Simulation summary

crystal; case; functional; remark; result
corundum (alumina); Ni interstitial, charge +2, spin 1, about S6 symmetry, nucleus: Al with 6 O at 1.81 to 2.08 Å, 2.83 Å from the atom with the most spin, mean of 6 alike; PBEsol on HSE06 geometries; the sign means little, as η is near 1; ²⁷Al quadrupolar coupling constant -2.42 MHz
wurtzite aluminum nitride; Li-for-Al substitution next to a C-for-N substitution, charge 0, spin 1/2, about Cs symmetry, nucleus: Al with 4 N at 1.86 to 2.04 Å, 3.21 Å from the atom with the most spin, mean of 2 alike; r2SCAN on HSE06 geometries; this charge is never the stable one; "²⁷Al quadrupolar coupling constant 7.45 MHz; atomic spin population (Voronoi partitioning) 0.016 electrons"